{"compound": "diamond-cubic Ge", "space_group": "Fd-3m", "system": "interstitial Ti, at the measured lattice, charge +1, spin 3/2, about Td symmetry, nucleus: Ge with 4 Ge at 2.43 to 2.52 Å and 1 Ti at 2.57 Å, 2.57 Å from the atom with the most spin, mean of 4 alike", "method": "hybrid DFT (HSE06)", "remark": "the isotropic part lacks core polarization", "isotropic hyperfine coupling A_iso of the ⁷³Ge nucleus [MHz]": 4.78, "uniaxial part (A∥ − A_iso)/2 of the Ge-73 hyperfine tensor [MHz]": -0.26}